First-principles data

Si, Zn–Cu defect pair (Zn_Si–Cuᵢ) by HSE06 hybrid DFT → spin magnetic moment in the 0 charge state 1 Bohr magnetons, spin magnetic moment in the -1 charge state 0 Bohr magnetons
GaAl₃N₄ (No. 215), N on the Al site (N_Al) by r2SCAN with HSE06 band edges → emission bandwidth at 300 K for hole capture by a center of charge 0 0.65 eV
SrMgP₃O₂N₅ (No. 14), C substituting for N (C_N), at (0.32, 0.02, 0.7) on a 4e lattice site by r2SCAN with HSE06 band edges → (+1/0) defect level above the top of the valence band 0.68 eV, (+1/0) defect level below the bottom of the conduction band 4.94 eV, (0/-1) defect level above the top of the valence band 2.21 eV, (0/-1) defect level below the bottom of the conduction band 3.40 eV
La₃Au₄Al₂ (No. 12), (201̄) surface plane, La-terminated, with Au beneath by r2SCAN meta-GGA → isotropic surface stress f (tensile positive) -0.4 N/m